First-principles data

When SnZrO3 [Amm2] is calculated with SevenNet-l3i5 (machine-learned potential) (remark: without LO-TO splitting), the highest phonon wavenumber at q = 0 (without LO–TO splitting) is 529 1/cm.